Computed values

compound; case; method; remark; adsorption energy (negative if bound) [eV]
MoCl5 adsorbed on α-cristobalite SiO2(101) with a mixed termination of 2.4 trimethylsiloxy and 2.4 OH nm⁻²; adsorbed as the whole molecule, 0.61 per square nanometre; ωB97M-V//r2SCAN+rVV10; "not checked against measurements; distant slab atoms move, so it may depend on the cell's size; one of several forms of this termination"; -0.94
Ru(EtCp)2 adsorbed on amorphous InGaZnO4 with 6.9 OH per nm²; adsorbed as the whole molecule, 0.86 per square nanometre; ωB97M-V//r2SCAN+rVV10; "not checked against measurements; one small patch, and a learned potential made the glass; the surface is metastable, as it has a lower form"; -1.31
AlMe2(OiPr) adsorbed on Si(100)-(2×1), with one F on each dimer atom; adsorbed as the whole molecule, 0.85 per square nanometre; ωB97M-V//r2SCAN+rVV10; "not checked against measurements; counts from the monomer, though the vapour can be largely dimers; at best metastable, as a reacted form is lower in r2SCAN+rVV10"; -1.35
BCl3 precursor or reactant on an unpassivated β-Ga2O3(010) surface; adsorbed as the whole molecule, 0.73 per square nanometre; RPBE-D3//r2SCAN+rVV10; "not checked against measurements; the surface is metastable, as it has a lower form; at best metastable, as a reacted form is lower in r2SCAN+rVV10"; -1.67